DFT results

* 4H-carborundum, substitutional rhodium impurity at the silicon site, 4H polytype, charge 0, spin 1/2, on the hexagonal site of Si, about Cs symmetry, nucleus: Si with 4 C at 1.84 to 1.89 Å, 3.12 Å from the atom with the most spin, mean of 2 alike: DFT-HSE06 (remark: the isotropic part lacks core polarization) isotropic ²⁹Si hyperfine coupling a 11.7 MHz, axial ²⁹Si hyperfine coupling b (A∥ = a + 2b) -0.50 MHz
* amorphous indium gallium zinc oxide with an atomic ratio of In:Ga:Zn = 3:2:1, O atom (bonded to 3 In and 1 Ga; 3.07 Å from the defect) at an O vacancy holding one H (charge -1; as H on metal; the missing O was bonded to 3 In; nearest metals In at 1.9 Å, In at 2.0 Å, In at 2.4 Å, In at 3.0 Å and Ga at 3.5 Å): DFT-r2SCAN (remark: not checked against measurements; a learned potential made the glass; metals trap two of the electrons, and in HSE06 such forms are almost never as stable as charge +1; without the cell's charged background, about 0.2 eV higher per unit of positive charge; with the core hole its sign may differ) initial-state O 1s binding-energy shift (relative to its element's mean in the defect-free film) -0.12 eV, initial-state O 1s binding-energy shift (relative to the same atom without the defect) -0.12 eV
* bare TiN (100) substrate, surface Ti atom (bonded to 5 N, and to O of the adsorbate; 0.1 Å above the adsorbate-free surface's top heavy atom) beside reacted SOCl2 (split into OS (on Ti) and 2 × Cl (on Ti)), surface coverage 0.86 nm⁻²: r²SCAN ΔSCF on r²SCAN+rVV10 geometries (remark: its lab check passed, but had no case like this; other products may be lower) core-level Ti 2p3/2 binding-energy shift (relative to the substrate's own line) 0.65 eV, initial-state part of the Ti 2p3/2 shift (relative to the substrate's own line) 0.48 eV, final-state (screening) part of the Ti 2p3/2 shift (relative to the substrate's own line) 0.17 eV
* aminated monoclinic HfO2(001), with 3.8 bridging NH2 and 3.8 bridging OH per nm², surface Hf atom (bonded to 5 O and N, and to F of the adsorbate; 1.2 Å below the adsorbate-free surface's top heavy atom) beside intact adsorbed MoF6, coverage 0.95 per nm²: PBEsol ΔSCF on r²SCAN+rVV10 geometries (remark: its lab check passed, but had no case like this; the surface is metastable, as it has a lower form; at best metastable, as a reacted form is lower; less sure for a transition metal in a compound) core-level Hf 4f7/2 binding-energy shift (relative to the substrate's own line) -0.12 eV
* polar o-Hf0.75Zr0.25O2 with 6.25% of the cations replaced by Ba and 3.12% of the O sites left vacant as compensation, stress-free, one Hf23Zr7Ba2O62 SQS, monodomain, 1 = long axis, 3 = polarization direction with fluorite as the nonpolar reference: DFT-PBEsol (remark: not checked against measurements) piezoelectric constant d33 -2.6 pm/V, piezoelectric constant d31 -2.1 pm/V, piezoelectric constant d32 -4.1 pm/V, piezoelectric constant d15 -4.1 pm/V, piezoelectric constant d24 5.9 pm/V, piezoelectric constant d33,f of a clamped film (along c) -4.59 pm/V
* hydroxylated α-Al2O3(0001) slab with 15.3 bridging OH per nm² of surface, ordered monolayer of the silanetriol C6H7F9O3Si (O-H* + R-Si(OH)3 → O-Si(OH)2R* + H2O, R = 1H,1H,2H,2H-perfluorohexyl), surface density 3.41 molecules per nm², 2 in each cell: rev-vdW-DF2 (remark: this kind of calculation missed its lab check; such changes were mostly too negative; the silanes aren't cross-linked) change in work function on coating (the step in the vacuum level, with no band bending) 1.29 eV
* a bilayer of GaSe-type GaInS2 (S-Ga-In-S from the bottom) on HfSe2 in AbC BccB stacking, sites lettered from the bottom, anions in capitals, strained to a common lattice: HSE06-D3(BJ) on r²SCAN+rVV10 geometries (remark: not checked against measurements; sensitive to the layer spacing, which this method didn't relax) energy relative to AbC AbbA stacking 24.96 meV per unit cell
* pseudomorphic Si0.5Ge0.5 layer on the Si(001) substrate, Si atom (bonded to 3 Si at 2.34 to 2.48 Å; 2.0 Å from the defect's centre; 7.7 Å into the Si0.5Ge0.5 from the other interface) at a Ge vacancy (charge 0; 7.8 Å into the Si0.5Ge0.5 from the interface) in a stack: HSE06 ΔSCF (remark: atoms' shifts narrowly missed their lab check; one small model of the interface; the frozen core made Si's shifts 12% too large in test molecules) core-level Si 2p binding-energy shift (relative to the same atom without the defect) 0.05 eV